Crystal; Space group; Theory; Lowest q = 0 optical phonon frequency ν_opt (minus sign if imaginary) [cm^-1]
BaBe2Sb2; I4/mmm; GGA-PBEsol; 25.12
Ga4NPAs2; P-42m; PET-MAD-S 1.6 (machine-learned potential); 90.82
ZrAgGa2; P4/mmm; r²SCAN; 90.41
ordered Mg0.75Hg0.25Se; R-3m; GGA-PBEsol; -27.81